Simulation summary

We ran r2SCAN meta-GGA on SmPmO2Cl2 (P4mm, no. 99) (remark: 4f levels left out) and found that its computed energy gap is 5.3 eV.
We ran HSE06 hybrid DFT on SnAcKS4 (P21/m, no. 11) and found that its computed energy gap is 3.2 eV.
When AmSn3I8 (P3m1) is calculated with HSE06 hybrid DFT, the computed energy gap is 1.4 eV.
We ran HSE06 hybrid DFT on BaLaS2F (P4/nmm) and found that its computed energy gap is 1.2 eV.
When CaCuAs (P-6m2) is calculated with HSE06 hybrid DFT, the computed energy gap is 0.0 eV.
When PrPS4 (I41/acd) is calculated with HSE06 hybrid DFT (remark: 4f levels left out), the computed energy gap is 3.3 eV.
When RuY3Ge3 (C2/m, no. 12) is calculated with r2SCAN meta-GGA, the computed energy gap is 0.0 eV.
When GdPuMn2As2O2 (P4mm) is calculated with HSE06 hybrid DFT, the computed energy gap is 1.2 eV.
We ran HSE06 hybrid DFT on RbKMnS3 (P-1) and found that its computed energy gap is 1.2 eV.
When Ru3Na2O8 (C2/m, no. 12) is calculated with r2SCAN meta-GGA, the computed energy gap is 0.4 eV.
When Ir3RhBa2Sb4 (P-4m2, no. 115) is calculated with HSE06 hybrid DFT, the computed energy gap is 0.0 eV.
We ran r2SCAN meta-GGA on AuPt4La2Ge3 (P-4m2, no. 115) and found that its computed energy gap is 0.0 eV.
We ran HSE06 hybrid DFT on AgZnPdF6 (C2/c) and found that its computed energy gap is 1.8 eV.
We ran HSE06 hybrid DFT on LiKCsH3 (P21/m, no. 11) and found that its computed energy gap is 3.9 eV.
When PbSbO5P (P-1, no. 2) is calculated with HSE06 hybrid DFT, the computed energy gap is 4.0 eV.
We ran r2SCAN+U on CoGeO3 (C2/c) and found that its computed energy gap is 2.1 eV.